As measured, S3Sb2 (Pnma) has a band gap of 1.7 eV (orthorhombic, 300 K). orthorhombic S3Sb2 was studied in an optimally tuned hybrid with spin-orbit coupling, where its computed E_g equals 1.8 eV.
In the lab, MgO (Fm-3m) shows a band gap of 7.8 eV (rock-salt, approximate). MgO in Fm-3m was studied in G0W0 with the Bethe-Salpeter equation (from r2SCAN), where its computed optical gap E_opt from G_0W_0 plus the Bethe-Salpeter equation equals 7.73 eV, its lowest direct exciton energy (G0W0+BSE) equals 7.73 eV and its computed exciton binding energy included in the optical gap equals 0.46 eV.
chalcopyrite As2SiZn was studied in derived from HSE06, and from the study of doping limits (r2SCAN, against HSE06's band edges), where its separation of the n-type and p-type Fermi-level pinning energies equals 1.69 eV.
Within r2SCAN meta-GGA, Cu2Gd in P6/mmm, no. 191 is found to have a bulk modulus of 84 GPa.